{"formula": "orthorhombic Ga2In3Sr3", "sg": "Cmcm, no. 63", "xc": "r2SCAN meta-GGA", "remark": "metallic, and in good metals electrons carry most of the heat", "B/G": 1.42, "longitudinal sound velocity [km/s]": 3.77, "transverse speed of sound [km/s]": 2.27, "mean sound velocity vm [km/s]": 2.51, "ΘD [K]": 244, "minimum lattice contribution to the thermal conductivity [W/(m K)]": 0.49}
{"formula": "orthorhombic Au6InPt", "sg": "Amm2, no. 38", "xc": "r2SCAN meta-GGA", "remark": "metallic, and in good metals electrons carry most of the heat", "B/G": 6.30, "longitudinal sound velocity [km/s]": 3.24, "transverse speed of sound [km/s]": 1.17, "mean sound velocity vm [km/s]": 1.33, "ΘD [K]": 153, "minimum lattice contribution to the thermal conductivity [W/(m K)]": 0.46}
{"formula": "monoclinic RuTa6W3", "sg": "P21/m, no. 11", "xc": "r2SCAN meta-GGA", "remark": "metallic, and in good metals electrons carry most of the heat", "B/G": 2.85, "longitudinal sound velocity [km/s]": 4.62, "transverse speed of sound [km/s]": 2.26, "mean sound velocity vm [km/s]": 2.54, "ΘD [K]": 295, "minimum lattice contribution to the thermal conductivity [W/(m K)]": 0.78}
{"formula": "tetragonal TiVZn6", "sg": "P4/mmm, no. 123", "xc": "r2SCAN meta-GGA", "remark": "metallic, and in good metals electrons carry most of the heat", "B/G": 1.95, "longitudinal sound velocity [km/s]": 5.02, "transverse speed of sound [km/s]": 2.77, "mean sound velocity vm [km/s]": 3.09, "ΘD [K]": 379, "minimum lattice contribution to the thermal conductivity [W/(m K)]": 1.0}
{"formula": "tetragonal AgCa2Rh", "sg": "P4/mmm, no. 123", "xc": "r2SCAN meta-GGA", "remark": "metallic, and in good metals electrons carry most of the heat", "B/G": 2.05, "longitudinal sound velocity [km/s]": 4.05, "transverse speed of sound [km/s]": 2.20, "mean sound velocity vm [km/s]": 2.46, "ΘD [K]": 260, "minimum lattice contribution to the thermal conductivity [W/(m K)]": 0.60}
{"formula": "tetragonal AuNiPd6", "sg": "P4/mmm, no. 123", "xc": "r2SCAN meta-GGA", "remark": "metallic, and in good metals electrons carry most of the heat", "B/G": 3.57, "longitudinal sound velocity [km/s]": 4.43, "transverse speed of sound [km/s]": 2.00, "mean sound velocity vm [km/s]": 2.26, "ΘD [K]": 273, "minimum lattice contribution to the thermal conductivity [W/(m K)]": 0.78}
{"formula": "Sc4CuAgGa2", "sg": "R-3m", "xc": "r2SCAN meta-GGA", "remark": "metallic, and in good metals electrons carry most of the heat", "B/G": 1.88, "longitudinal sound velocity [km/s]": 5.31, "transverse speed of sound [km/s]": 2.96, "mean sound velocity vm [km/s]": 3.30, "ΘD [K]": 370, "minimum lattice contribution to the thermal conductivity [W/(m K)]": 0.89}
{"formula": "orthorhombic Ag2Se4SiSr", "sg": "I222, no. 23", "xc": "r2SCAN+rVV10", "B/G": 2.72, "longitudinal sound velocity [km/s]": 3.56, "transverse speed of sound [km/s]": 1.77, "mean sound velocity vm [km/s]": 1.98, "ΘD [K]": 203, "minimum lattice contribution to the thermal conductivity [W/(m K)]": 0.47}
{"formula": "monoclinic O4SrW", "sg": "P21/c, no. 14", "xc": "r2SCAN meta-GGA", "B/G": 2.34, "longitudinal sound velocity [km/s]": 3.80, "transverse speed of sound [km/s]": 1.98, "mean sound velocity vm [km/s]": 2.22, "ΘD [K]": 264, "minimum lattice contribution to the thermal conductivity [W/(m K)]": 0.69}
{"formula": "rhombohedral As2BaGa2O7", "sg": "R32, no. 155", "xc": "r2SCAN meta-GGA", "B/G": 3.29, "longitudinal sound velocity [km/s]": 4.64, "transverse speed of sound [km/s]": 2.16, "mean sound velocity vm [km/s]": 2.43, "ΘD [K]": 280, "minimum lattice contribution to the thermal conductivity [W/(m K)]": 0.74}
{"formula": "orthorhombic Ca2GaN", "sg": "Cmcm, no. 63", "xc": "r2SCAN meta-GGA", "remark": "metallic, and in good metals electrons carry most of the heat", "B/G": 1.49, "longitudinal sound velocity [km/s]": 5.38, "transverse speed of sound [km/s]": 3.20, "mean sound velocity vm [km/s]": 3.55, "ΘD [K]": 387, "minimum lattice contribution to the thermal conductivity [W/(m K)]": 0.88}
{"formula": "cubic CuGaPtRh", "sg": "F-43m, no. 216", "xc": "r2SCAN meta-GGA", "remark": "metallic, and in good metals electrons carry most of the heat", "B/G": 3.05, "longitudinal sound velocity [km/s]": 4.84, "transverse speed of sound [km/s]": 2.31, "mean sound velocity vm [km/s]": 2.60, "ΘD [K]": 325, "minimum lattice contribution to the thermal conductivity [W/(m K)]": 0.93}
{"formula": "orthorhombic O3TeZn", "sg": "Pbca, no. 61", "xc": "r2SCAN meta-GGA", "B/G": 2.05, "longitudinal sound velocity [km/s]": 4.12, "transverse speed of sound [km/s]": 2.24, "mean sound velocity vm [km/s]": 2.50, "ΘD [K]": 305, "minimum lattice contribution to the thermal conductivity [W/(m K)]": 0.81}
{"formula": "MoMnP2", "sg": "P63/mmc", "xc": "r2SCAN meta-GGA", "remark": "metallic, and in good metals electrons carry most of the heat", "B/G": 1.31, "longitudinal sound velocity [km/s]": 6.87, "transverse speed of sound [km/s]": 4.23, "mean sound velocity vm [km/s]": 4.67, "ΘD [K]": 577, "minimum lattice contribution to the thermal conductivity [W/(m K)]": 1.5}
{"formula": "hexagonal BNi4Pr", "sg": "P6/mmm, no. 191", "xc": "r2SCAN meta-GGA", "remark": "metallic, and in good metals electrons carry most of the heat", "B/G": 2.13, "longitudinal sound velocity [km/s]": 5.59, "transverse speed of sound [km/s]": 3.01, "mean sound velocity vm [km/s]": 3.36, "ΘD [K]": 428, "minimum lattice contribution to the thermal conductivity [W/(m K)]": 1.2}
{"formula": "cubic FeS2", "measured": "longitudinal speed of sound = 8.1 km/s (pyrite, isotropic polycrystalline average), transverse speed of sound = 5030 m/s (pyrite), Debye temperature = 645 K (calorimetric, from T^3 region of heat capacity)", "xc": "r2SCAN meta-GGA", "B/G": 1.07, "longitudinal sound velocity [km/s]": 8.31, "transverse speed of sound [km/s]": 5.35, "mean sound velocity vm [km/s]": 5.88, "ΘD [K]": 742, "minimum lattice contribution to the thermal conductivity [W/(m K)]": 1.9}
{"formula": "C9H10NO9Tb", "sg": "P-1", "xc": "r2SCAN+rVV10", "B/G": 1.62, "longitudinal sound velocity [km/s]": 3.90, "transverse speed of sound [km/s]": 2.27, "mean sound velocity vm [km/s]": 2.52, "ΘD [K]": 350, "minimum lattice contribution to the thermal conductivity [W/(m K)]": 1.0}
{"formula": "orthorhombic In2SnSr3", "sg": "Cmmm, no. 65", "xc": "r2SCAN meta-GGA", "remark": "metallic, and in good metals electrons carry most of the heat", "B/G": 1.80, "longitudinal sound velocity [km/s]": 3.31, "transverse speed of sound [km/s]": 1.87, "mean sound velocity vm [km/s]": 2.08, "ΘD [K]": 193, "minimum lattice contribution to the thermal conductivity [W/(m K)]": 0.38}
{"formula": "trigonal PSb6Ti10", "sg": "P-31m, no. 162", "xc": "r2SCAN meta-GGA", "remark": "metallic, and in good metals electrons carry most of the heat", "B/G": 1.83, "longitudinal sound velocity [km/s]": 5.70, "transverse speed of sound [km/s]": 3.20, "mean sound velocity vm [km/s]": 3.57, "ΘD [K]": 404, "minimum lattice contribution to the thermal conductivity [W/(m K)]": 0.98}
{"formula": "tetragonal C4ZnZr8", "sg": "I4/m, no. 87", "xc": "r2SCAN meta-GGA", "remark": "metallic, and in good metals electrons carry most of the heat", "B/G": 2.75, "longitudinal sound velocity [km/s]": 5.42, "transverse speed of sound [km/s]": 2.68, "mean sound velocity vm [km/s]": 3.01, "ΘD [K]": 347, "minimum lattice contribution to the thermal conductivity [W/(m K)]": 0.90}
{"formula": "Hf5Ga3", "sg": "P63/mcm", "xc": "r2SCAN meta-GGA", "remark": "metallic, and in good metals electrons carry most of the heat", "B/G": 1.58, "longitudinal sound velocity [km/s]": 4.48, "transverse speed of sound [km/s]": 2.63, "mean sound velocity vm [km/s]": 2.91, "ΘD [K]": 322, "minimum lattice contribution to the thermal conductivity [W/(m K)]": 0.75}
{"formula": "NiPd2B", "sg": "Pmma", "xc": "r2SCAN meta-GGA", "remark": "metallic, and in good metals electrons carry most of the heat", "B/G": 3.69, "longitudinal sound velocity [km/s]": 5.22, "transverse speed of sound [km/s]": 2.33, "mean sound velocity vm [km/s]": 2.63, "ΘD [K]": 346, "minimum lattice contribution to the thermal conductivity [W/(m K)]": 1.1}
{"formula": "BiNbSe", "sg": "C2/m", "xc": "r2SCAN meta-GGA", "remark": "metallic, and in good metals electrons carry most of the heat", "B/G": 1.81, "longitudinal sound velocity [km/s]": 3.53, "transverse speed of sound [km/s]": 1.99, "mean sound velocity vm [km/s]": 2.22, "ΘD [K]": 228, "minimum lattice contribution to the thermal conductivity [W/(m K)]": 0.50}
{"formula": "rhombohedral HfMgO6Sc2", "sg": "R3, no. 146", "xc": "r2SCAN meta-GGA", "B/G": 2.06, "longitudinal sound velocity [km/s]": 7.20, "transverse speed of sound [km/s]": 3.91, "mean sound velocity vm [km/s]": 4.36, "ΘD [K]": 574, "minimum lattice contribution to the thermal conductivity [W/(m K)]": 1.6}
{"formula": "orthorhombic C4H7AgN2O3", "sg": "C2221, no. 20", "xc": "r2SCAN+rVV10", "B/G": 2.54, "longitudinal sound velocity [km/s]": 4.31, "transverse speed of sound [km/s]": 2.19, "mean sound velocity vm [km/s]": 2.45, "ΘD [K]": 353, "minimum lattice contribution to the thermal conductivity [W/(m K)]": 1.1}
{"formula": "Zn3Al9S16", "sg": "R3m", "xc": "r2SCAN meta-GGA", "remark": "metallic, and in good metals electrons carry most of the heat", "B/G": 2.45, "longitudinal sound velocity [km/s]": 6.82, "transverse speed of sound [km/s]": 3.51, "mean sound velocity vm [km/s]": 3.93, "ΘD [K]": 446, "minimum lattice contribution to the thermal conductivity [W/(m K)]": 1.1}
{"formula": "Hf2Mn3Fe", "sg": "R-3m", "xc": "r2SCAN meta-GGA", "remark": "metallic, and in good metals electrons carry most of the heat", "B/G": 1.37, "longitudinal sound velocity [km/s]": 4.46, "transverse speed of sound [km/s]": 2.71, "mean sound velocity vm [km/s]": 2.99, "ΘD [K]": 359, "minimum lattice contribution to the thermal conductivity [W/(m K)]": 0.89}
{"formula": "cubic HfNi2Sc", "sg": "Fm-3m, no. 225", "xc": "r2SCAN meta-GGA", "remark": "metallic, and in good metals electrons carry most of the heat", "B/G": 2.73, "longitudinal sound velocity [km/s]": 4.82, "transverse speed of sound [km/s]": 2.39, "mean sound velocity vm [km/s]": 2.68, "ΘD [K]": 319, "minimum lattice contribution to the thermal conductivity [W/(m K)]": 0.85}
{"formula": "hexagonal Bi2FeTb6", "sg": "P-62m, no. 189", "xc": "r2SCAN+rVV10", "remark": "metallic, and in good metals electrons carry most of the heat", "B/G": 1.92, "longitudinal sound velocity [km/s]": 3.27, "transverse speed of sound [km/s]": 1.81, "mean sound velocity vm [km/s]": 2.02, "ΘD [K]": 198, "minimum lattice contribution to the thermal conductivity [W/(m K)]": 0.42}
{"formula": "La2NiPd", "sg": "P21/m", "xc": "r2SCAN meta-GGA", "remark": "metallic, and in good metals electrons carry most of the heat", "B/G": 4.59, "longitudinal sound velocity [km/s]": 3.31, "transverse speed of sound [km/s]": 1.36, "mean sound velocity vm [km/s]": 1.54, "ΘD [K]": 159, "minimum lattice contribution to the thermal conductivity [W/(m K)]": 0.40}
{"formula": "cubic AlIrRuTi", "sg": "F-43m, no. 216", "xc": "r2SCAN meta-GGA", "B/G": 1.65, "longitudinal sound velocity [km/s]": 6.36, "transverse speed of sound [km/s]": 3.68, "mean sound velocity vm [km/s]": 4.09, "ΘD [K]": 506, "minimum lattice contribution to the thermal conductivity [W/(m K)]": 1.3}
{"formula": "CaMn2Si4O12", "sg": "P1", "xc": "r2SCAN+U", "B/G": 2.13, "longitudinal sound velocity [km/s]": 7.17, "transverse speed of sound [km/s]": 3.85, "mean sound velocity vm [km/s]": 4.30, "ΘD [K]": 570, "minimum lattice contribution to the thermal conductivity [W/(m K)]": 1.6}